According to DFT-r2SCAN, a Ga atom (neighbours O at 1.82, 1.86 and 1.89 Å; nearest metal Ga at 3.19 Å; 1.73 Å from the defect) with the most spin in its sphere at an O vacancy (charge +1; the missing O was bonded to 1 In, 1 Ga and 1 Zn; nearest metals Ga at 1.7 Å, Zn at 2.1 Å, In at 2.4 Å, Zn at 3.0 Å and Ga at 3.5 Å) in am-InGaZnO₄ (remark: a learned potential made the glass; this form is never the stable one in HSE06) has an atomic s spin population ρ_s in the PAW sphere of 0.109 electrons, a p-orbital spin population in the atom's PAW sphere of 0.115 electrons and a l = 2 spin population in the atom's PAW augmentation sphere of 0.003 electrons.